r²SCAN+rVV10 predicts that trigonal GaSiAsS [P3m1, trigonal] has a field gradient Vzz (Ga) of -8.48 ×10²¹ V/m², a field gradient's asymmetry (Ga) of 0.00, a quadrupole coupling size (Ga) of 35.1 MHz, a highest NQR line (Ga) of 17.5 MHz, a field gradient Vzz (Si) of -1.87 ×10²¹ V/m² and a field gradient's asymmetry (Si) of 0.00.

r²SCAN+rVV10 predicts that triclinic C6H22CuN4O8 [P-1, triclinic] has a field gradient Vzz (Cu) of -7.65 ×10²¹ V/m², a field gradient's asymmetry (Cu) of 0.19, a quadrupole coupling size (Cu) of 40.7 MHz and a highest NQR line (Cu) of 20.5 MHz.

r²SCAN+rVV10 predicts that orthorhombic UGeTe4 [Cmc2_1, orthorhombic] has a field gradient Vzz (Ge) of -7.86 ×10²¹ V/m², a field gradient's asymmetry (Ge) of 0.20, a quadrupole coupling size (Ge) of 37.3 MHz and a highest NQR line (Ge) of 6.19 MHz.

r²SCAN+U+rVV10 predicts that triclinic Fe2(C2O4)(HPO4)2·2H2O [P-1, triclinic] has a field gradient Vzz (Fe) of -1.39 ×10²¹ V/m², a field gradient's asymmetry (Fe) of 0.82, a field gradient Vzz (C) of 3.73 ×10²¹ V/m², a field gradient's asymmetry (C) of 0.35, a field gradient Vzz (P) of 1.90 ×10²¹ V/m² and a field gradient's asymmetry (P) of 0.06.

r²SCAN+U predicts that orthorhombic BiCu2O6P [Pnma, orthorhombic] has a field gradient Vzz (Bi) of -48.9 ×10²¹ V/m², a field gradient's asymmetry (Bi) of 0.17, a quadrupole coupling size (Bi) of 499 MHz, a highest NQR line (Bi) of 82.9 MHz, a field gradient Vzz (P) of -2.48 ×10²¹ V/m² and a field gradient's asymmetry (P) of 0.43.

r²SCAN+rVV10 gives cubic Bi3LaSr3 [P2_13, cubic] a field gradient Vzz (La) of -2.94 ×10²¹ V/m², a field gradient's asymmetry (La) of 0.00, a quadrupole coupling size (La) of 14.6 MHz, a highest NQR line (La) of 3.13 MHz, a field gradient Vzz (Bi) of 16.1 ×10²¹ V/m² and a field gradient's asymmetry (Bi) of 0.11.

DFT-r2SCAN predicts that Sc6Mg2CN [Fm-3m] has a field gradient Vzz (Sc) of -7.63 ×10²¹ V/m², a field gradient's asymmetry (Sc) of 0.00, a quadrupole coupling size (Sc) of 40.6 MHz, a highest NQR line (Sc) of 8.69 MHz, a field gradient Vzz (Mg) of 0.00 ×10²¹ V/m² and a field gradient Vzz (C) of 0.00 ×10²¹ V/m².

DFT-r2SCAN predicts that tetragonal Sn4Au3IrBa2 [P-4m2, tetragonal] has a field gradient Vzz (Ba) of -1.38 ×10²¹ V/m², a field gradient's asymmetry (Ba) of 0.82, a quadrupole coupling size (Ba) of 7.90 MHz and a highest NQR line (Ba) of 4.37 MHz.